First-principles data

When Y2ScGa6 (P6/mmm) is calculated with DFT (r2SCAN), the highest vibration at Γ, without the longitudinal shift is 298 cm⁻¹, the lowest optical vibration is 32 cm⁻¹ and the frequency of Sc in step with its own copies is 142 cm⁻¹. We ran r²SCAN+rVV10 on NaGaCl4 (I-4) and found that its density is 2.33 g/cm³, its energy above competing phases is 40 meV/atom and its cohesive energy is 3.22 eV/atom. When Ba3In2N4 (Pnna) is calculated with DFT (r2SCAN), the energy of formation is -0.47 eV per atom. We ran DFT (r2SCAN) on Cu3ZnS8 (R-3) and found that its ratio of the second-greatest to the greatest of the three principal plasma energies is 1, its mean ε2 of the transitions between bands from 800 to 2500 nm is 9.6, its mean absorption of a small sphere in water from 700 to 1350 nm is 24.1 μm² per μm³ and its mean absorption of a small sphere in water from 400 to 700 nm is 7.7 μm² per μm³. When MoTeS (P63mc, #186) is calculated with a calculation of effective masses (r²SCAN on HSE06+D3's structure, without spin-orbit coupling), the hole mass in the lightest direction is 0.65 mₑ, the hole mass in the heaviest direction is 2.24 mₑ, the holes' distance to the next band at their edge is 0.34 eV, the electrons' least distance to the next band, among the states near their edge is 0.58 eV and the holes' least distance to the next band, among the states near their edge is 0.06 eV. We ran r²SCAN, from the optical spectrum on Li2Cd2In (P4/mbm, #127) and found that its plasma energy of the free electrons is 6.24 eV. When Ta3O7F (P2/c, #13) is calculated with r²SCAN+rVV10, the lowest optical vibration is 24 cm⁻¹ and the highest vibration at Γ, with the longitudinal shift is 977 cm⁻¹. When CrBr2 (P42/mnm, #136) is calculated with r²SCAN+rVV10, the energy of formation is -0.97 eV per atom. In experiments on CrBr2 (monoclinic, C2/m), the formation enthalpy is -302.1 kJ/mol (298 K). When chalcopyrite BeSiP2 is calculated with DFT (r2SCAN), the energy of formation is -0.45 eV per atom. We ran DFT (r2SCAN) on Sr3W2O9 (C2/c, #15) and found that its electronic permittivity is 4.30, its lowest optical vibration at Γ is 31 cm⁻¹ and its mean frequency of the polar vibrations is 85 cm⁻¹. When HgZn(SeCN)4 (I-4, #82) is calculated with hybrid DFT (HSE06), the computed least direct gap is 3.64 eV. When CaCu2S2 (P-3m1, #164) is calculated with DFT (r2SCAN), the electronic permittivity by r2SCAN is 7.39. We ran DFT (r2SCAN) on SrPdH2 (P42/mmc, #131) and found that its density is 5.95 g/cm³, its cohesive energy is 3.21 eV/atom and its states at Fermi level is 0.214 per eV per atom. When Os2Ir3PtBe4 (P4mm, #99) is calculated with a learned potential, on a structure that the potential relaxed and DFT didn't, the volume by a learned potential, on a structure that it relaxed and DFT didn't is 11.41 Å³ per atom, the formation energy by a learned potential, on a structure that it relaxed and DFT didn't is -0.377 eV per atom and the energy above rivals by a learned potential, on a structure that it relaxed and DFT didn't is 135 meV per atom. When NaMgSb (P4/nmm, #129) is calculated with an independent-particle absorption spectrum (r²SCAN+rVV10, shifted to HSE06's gap), the birefringence at 589 nm is 0.167, the refractive index at 589 nm is 3.43 and the computed height of the onset of absorption above the band gap is 0.47 eV. We ran PET-OMAD, anharmonic (SCPH) (on a structure that the potential relaxed and DFT didn't) on Li2TlInO4 (I-4m2, #119) (temperature: 300) and found that its lowest static frequency in the superlattice at 300 K by SCPH in a learned potential is 43 cm⁻¹, its static frequency of the softest mode that doubles the cell at 300 K by SCPH in a learned potential is 58 cm⁻¹, its static frequency of the lowest optical mode at Γ, if it's polar, at 300 K by SCPH in a learned potential is 106 cm⁻¹, its anharmonicity σ at 300 K by SCPH in a learned potential is 0.32, its vibrational free energy at 300 K by SCPH in a learned potential is 14.1 meV per atom and its temperature from which it is stable by SCPH in a learned potential is 0.0 K.